Simulation summary

Task: estimate the SevenNet-l3i5 (machine-learned potential) result for CsTbS$_{2}$ [R-3m, rhombohedral].
Answer: V/N 29.7 Å³/atom

Task: estimate the MVS result for the (001) surface of Mg2LaPd [Cmcm] (12.4 Å film).
Answer: density of states within about 0.2 eV of the Fermi energy 0.374 states/eV per atom

Task: estimate the DFT-r2SCAN result for Ag$_{2}$CuSn [Pmmn, orthorhombic].
Answer: V/N 17.3 Å³/atom

Q: What does r2SCAN+D3(BJ)-ATM give for a nanosheet of ScBiTe$_{3}$ (remark: doubtful)?
A: The electron affinity is 4.59 eV.

Q: What does PET-OMat-S+D3(BJ) (machine-learned potential) give for BeCdO$_{2}$ [I-42d, tetragonal]?
A: The V/N is 10.5 Å³/atom.

Task: estimate the DFT-PBEsol result for Zr$_{8}$GaCo$_{3}$ [P422, tetragonal].
Answer: bulk modulus K 125 GPa

Q: What does DFT-r2SCAN give for a V$_{\mathrm{Zn}}$[0] center (site 2 of 5) in MgZn$_{5}$S$_{3}$Te$_{3}$ [P3m1, trigonal] (36-atom cell, μ$_{i}$ = μ$_{i}$(pure element))?
A: The defect formation enthalpy ΔH$_{f}$ is 2.27 eV.

Q: What does GAM give for a V$_{\mathrm{Ba}}$[0] center in cubic double perovskite Ba$_{2}$LuBiO$_{6}$ (calculated in a cell of 30 atoms)?
A: The net spin magnetic moment per cell is 1.998 μ_B and the largest local magnetic moment (spin contribution) is 0.133 μ_B.

Q: What does PET-OMAD-S (machine-learned potential) give for La$_{2}$CuSi [R3m, rhombohedral] (remark: doubtful: it relaxed to a cell whose proportions differ from the given one's by over 8%)?
A: The V/N is 21.7 Å³/atom.

Q: What does DFT-PBEsol give for an I$_{\mathrm{Te}}$ center (next to 2 Hf and 1 Pt) in a sheet of Hf$_{2}$PtSe$_{4}$Te$_{2}$ (on 1 of 10 sublattice sites) (remark: doubtful)?
A: The electron work function is 4.99 eV.

Task: estimate the DFT-r2SCAN result for the RbGeO$_{6}$I(11-20) surface [P312, trigonal] (t$_{film}$ = 5.1 Å).
Answer: IP 6.10 eV

Q: What does DFT (LDA) give for W$_{2}$S$_{3}$Te [C2/m, monoclinic] (remark: doubtful: it includes the strain energy of another functional's geometry)?
A: The ΔE$_{f}$ is -0.78 eV per atom.

Task: estimate the DFT (LDA) result for a neutral N vacancy (next to 3 Mg, 1 Ti and 2 Zr) in Mg2ZrTiN4 [P2/m] (48-atom cell).
Answer: computed max. energy gap near E$_{F}$ 0.749 eV and computed E$_{LUMO}$ − E$_{HOMO}$ 0.000 eV

Q: What does DFT-PBEsol give for a W$_{\mathrm{Zr}}$ center in Zr$_{2}$Ni$_{2}$Au [P4/mbm, tetragonal] (on 1 of 12 sublattice sites)?
A: The density of states within about 0.4 eV of the Fermi energy is 0.713 states/eV per atom.

Q: What does MACE-MPA-0 (machine-learned potential) give for Sn$_{5}$GeSe$_{6}$ [C2/m, monoclinic]?
A: The bulk modulus K is 48 GPa.

Q: What does HSEsol give for a neutral Se vacancy (site 2 of 2) in NbSe2ICl [P-1] (30-atom cell)?
A: The computed max. energy gap near E$_{F}$ is 1.808 eV and the computed E$_{LUMO}$ − E$_{HOMO}$ is 1.808 eV.